Simulation summary

Within r2SCAN meta-GGA, ordered Sn0.375Si0.125Ge0.5 (P-43m, cubic) is found to have a volume of 26.7 Å³ per atom. Within r2SCAN meta-GGA, Ag2Li2SO (Immm, orthorhombic) is found to have a longitudinal speed of sound in a polycrystal of 3.733 km/s, a transverse speed of sound in a polycrystal of 1.367 km/s and an elastic Debye temperature of 179.3 K. BaCd2SbBi (11-20) (P3m1, trigonal) (7.4 Å film) was studied in SevenNet-l3i5 (machine-learned potential), where its surface energy equals 0.30 J/m². Within DFT-LDA, CuIr (P-6m2, hexagonal) is found to have a density of states within about 0.2 eV of the Fermi level of 1.189 states/eV per atom and a mean Fermi velocity of 3.022 10⁵ m/s. Within DFT (PBE), 3C-SiC (F-43m, cubic) is found to have a calculated widest gap near the Fermi level of 1.369 eV and a calculated gap between filled and empty levels of 1.369 eV. In the lab, it shows a band gap of 2.3 eV (β (cubic, 3C)). L21 GaMnCo2 (110) (8.0 Å film) was studied in DFT (PBEsol), where its density of states within about 0.2 eV of the Fermi level equals 0.974 states/eV per atom, its spin polarisation near the Fermi level equals 22.20 % and its largest spin moment on one atom equals 3.135 μB. The (11-20) surface of NiPd (R-3m) (5.4 Å film) was studied in DFT (PBE), where its work function equals 4.70 eV. LaNO4 (I4_1/amd, tetragonal) was studied in DFT (PBEsol), where its calculated smallest direct gap equals 3.370 eV. HfTiSn2S5Se3 (Pm) was studied in r2SCAN+rVV10, where its density of states within about 0.4 eV of the Fermi level equals 0.174 states/eV per atom. Within PBEsol+D3, As substituting for P in AlP (Imm2) (under -1% of biaxial strain in the (110) plane, 1 in 16) (remark: doubtful: it includes the strain energy of another functional's geometry) is found to have a substitution energy of 0.30 eV. Ni substituting for Fe in calcite-type FeBO3 (R-3c) (1 in 8) was studied in DFT (PBE), where its net spin moment of the cell equals 2 μB and its largest spin moment on one atom equals 3.732 μB. Within MACE-MPA-0 (machine-learned potential), neutral interstitial indium (In_i) in In2CuO4 (Fd-3m, cubic) (28-atom cell, from the pure elements) is found to have a defect formation energy of -0.87 eV. L21 AlNi2Nb was studied in PET-OMat-S (machine-learned potential), where its energy of formation equals -0.43 eV per atom. Within DFT (PBE), W substituting for Nb in Nb (Im-3m) (1 in 32) is found to have a lattice constant a of 3.303 Å, a mean distance from the doped site to its 8 nearest neighbours of 2.826 Å and a change in volume per atom of -0.439 %. Within DFT (PBEsol), the (110) surface of ThCl4 (I41/amd) (9.0 Å film) is found to have a surface energy of 0.29 J/m². A bromine-on-oxygen substitution (Br_O) (next to 2 Ta and 1 W) in WTaO4 (Cmmm, orthorhombic) (25% Br) was studied in rVV10, where its density of states within about 0.4 eV of the Fermi level equals 0.434 states/eV per atom.